DFT results

compound	space group	case	method	lattice constant a [Å]	lattice constant b [Å]	lattice constant c [Å]	density [g/cm³]	mean distance to the nearest neighbour [Å]	shortest distance from Zn to its first shell of neighbours [Å]
MgZn4SeTe4	Imm2	uniaxial strain ∥ [001]: -2.4%	r2SCAN	4.347	4.349	29.77	5.165	2.613	2.516